DFT results

* hexagonal La$_{2}$RhSi$_{3}$ (No. 191): r2SCAN meta-GGA median phonon energy weighted by contribution to the resistivity at 77 K 13 meV
* Ta2V3Si (P63/mmc): r2SCAN meta-GGA median phonon energy weighted by contribution to the resistivity at 77 K 14 meV
* YCoGa5 (P4/mmm): r2SCAN meta-GGA median phonon energy weighted by contribution to the resistivity at 77 K 13 meV
* hexagonal close-packed Os: PBEsol+SOC median phonon energy weighted by contribution to the resistivity at 77 K 19 meV
* hexagonal SrGaGe (No. 194): r2SCAN meta-GGA median phonon energy weighted by contribution to the resistivity at 77 K 8.8 meV
* L12 TaRh3 (Pm-3m): r2SCAN meta-GGA median phonon energy weighted by contribution to the resistivity at 77 K 20 meV
* Cr3Si-type Nb$_{3}$Rh: r2SCAN meta-GGA median phonon energy weighted by contribution to the resistivity at 77 K 17 meV
* MgZn2-type ZrRe$_{2}$: PBEsol+SOC median phonon energy weighted by contribution to the resistivity at 77 K 14 meV
* orthorhombic Ti$_{2}$GeSi (No. 38): r2SCAN meta-GGA median phonon energy weighted by contribution to the resistivity at 77 K 20 meV
* tetragonal SrNiSn$_{3}$ (No. 107): r2SCAN meta-GGA median phonon energy weighted by contribution to the resistivity at 77 K 10 meV
* C14 Laves phase CsNa$_{2}$: r2SCAN meta-GGA median phonon energy weighted by contribution to the resistivity at 77 K 9.2 meV
* orthorhombic NiIr$_{2}$ (No. 71): PBEsol+SOC median phonon energy weighted by contribution to the resistivity at 77 K 18 meV